Calculated properties

ωB97M-V//ωB97X-D3(BJ) gives the gas-phase dissociation Ti(OiPr)3⁻ → Ti(OiPr)2⁻ + OiPr (remark: not checked against measurements) a dissociation energy at 0 K of 4.17 eV.

ωB97M-V//ωB97X-D3(BJ) gives the gas-phase dissociation BMe(OEt)⁻ → B(OEt) + CH3⁻ (remark: not checked against measurements) a dissociation energy at 0 K of 2.42 eV.

ωB97M-V//ωB97X-D3(BJ) predicts that the dissociation of TeHI⁻ into TeI⁻ and H in the gas phase (remark: not checked against measurements) has a dissociation energy at 0 K of 2.11 eV.

ωB97M-V//ωB97X-D3(BJ) predicts that the dissociation of TaCl3I⁻ into TaCl2I⁻ and Cl in the gas phase (remark: not checked against measurements) has a dissociation energy at 0 K of 4.93 eV.

ωB97M-V//ωB97X-D3(BJ) predicts that loss of NH2 from gas-phase GeF2(NH2)⁺ to form GeF2⁺ (remark: not checked against measurements) has a dissociation energy at 0 K of 4.33 eV.

ωB97M-V//ωB97X-D3(BJ) predicts that the gas-phase dissociation YCl3(NCMe)⁺ → YCl2(NCMe)⁺ + Cl (NCMe: acetonitrile) (remark: not checked against measurements) has a dissociation energy at 0 K of 1.26 eV.

ωB97M-V//ωB97X-D3(BJ) gives the gas-phase dissociation IrMeCl⁻ (rearranged) → IrMe + Cl⁻ (remark: not checked against measurements; unsure, as CCSD(T) disagrees; includes a large, rough spin-orbit shift; a ground state's spin is unsure) a dissociation energy at 0 K of 2.01 eV.

ωB97M-V//ωB97X-D3(BJ) gives the gas-phase dissociation GeCl4(NHMe2)⁺ (in loosely held pieces) → GeCl4 + HNMe2⁺ (remark: not checked against measurements) a dissociation energy at 0 K of 0.38 eV.

ωB97M-V//ωB97X-D3(BJ) gives the gas-phase dissociation Ga(Me-amd)⁺ → Ga⁺ + Me-amd (Me-amd: N,N'-dimethylacetamidinato) (remark: not checked against measurements) a dissociation energy at 0 K of 2.20 eV.

ωB97M-V//ωB97X-D3(BJ) predicts that the gas-phase dissociation BEtCl⁻ → BCl⁻ + C2H5 (remark: not checked against measurements) has a dissociation energy at 0 K of 3.43 eV.

ωB97M-V//ωB97X-D3(BJ) predicts that the reaction NiH⁻(g) → Ni(g) + H⁻(g) (remark: not checked against measurements; the double hybrid and the other functionals disagree; a ground state's spin is unsure) has a dissociation energy at 0 K of 2.55 eV.

ωB97M-V//ωB97X-D3(BJ) gives the gas-phase dissociation AsH2(NMe2)⁻ → AsH(NMe2) + H⁻ (remark: not checked against measurements; the ion is at best metastable) a dissociation energy at 0 K of 1.32 eV.